Calculated properties

Calculations on one impact of a neutral 25 eV Kr atom on clean Si(100) (p(2×2), buckled dimers) (incident perpendicular to a 0 K slab, targeted 0.1 Å from the uppermost Si atom, undeflected path passing 0.10 Å from a top Si atom and 1.82 Å from one 1.4 Å below the top, at the instant of peak force on the projectile) with r2SCAN+rVV10 on r2SCAN geometries (remark: not checked against measurements; one trajectory, not a mean) yield a system potential energy measured from that of the unperturbed target and the free projectile of 5.80 eV.

With r2SCAN+rVV10 on r2SCAN geometries, we obtain for one impact of a neutral 25 eV He atom on fluorinated monoclinic HfO2(-111) with 18.3 × 10¹⁴ F atoms/cm² (0° incidence, line of flight 1.14 Å from F located 1.0 Å above the top and 1.30 Å from Hf located 0.5 Å under the top, surface temperature 0 K, at the frame of greatest force on the projectile) (remark: not checked against measurements; one trajectory, not a mean) a system potential energy measured from that of the unperturbed target and the free projectile of 16.74 eV.